Simulation summary

When B11 CuTi is calculated with rSCAN, the N(EF) is 0.571 states/eV per atom and the Fermi velocity averaged over the Fermi surface is 3.901 10⁵ m/s. We ran GGA-PBE on MoVSe4 in No. 187 (under 6 GPa) and found that its N(EF) is 0.263 states/eV per atom, its spin polarization near EF is -45.39 % and its maximum site-projected spin moment is 0.990 μB. When Ba2CuTe3 in P-6 (at 2 GPa) is calculated with PBE+D3(BJ) (remark: doubtful), the N(EF) is 1.357 states/eV per atom. When NiMnPtPdCo2Fe2 in No. 160 (under 12 GPa) is calculated with GGA-PBE, the N(EF) is 1.267 states/eV per atom, the spin polarization near EF is -41.39 % and the maximum site-projected spin moment is 2.626 μB.